Calculated properties

According to r2SCAN, Sr4Ir2Pt2C3N in Fmmm (remark: doubtful: the cell and its end members may not have kept one structure) has a Sr2IrPtN2–Sr2IrPtC2 mixing energy (Pmmm endmembers as reference) of -37.74 meV atom⁻¹.